Computed values

1. (101)-oriented α-cristobalite SiO₂ with a single-silanol surface concentration of 4.9 × 10¹⁴ cm⁻², C atom (in C4H14N3Zr; bonded to 3 H and N; one of 4 alike) of the adsorbed product of the step O-Zr(NMe2)3* + NH3 → O-Zr(NH2)(NMe2)2* + HNMe2 (earlier: Zr(NMe2)4 binds at O-H and loses NMe2 as HNMe2), coverage 0.61 per nm²: HSE06 ΔSCF on r2SCAN+rVV10 geometries (remark: its lab check passed, but had no case like this; the product may have lower forms) C 1s BE (vs. E_vac of the adsorbate-free surface, one-point calibration to experiment) 290.79 eV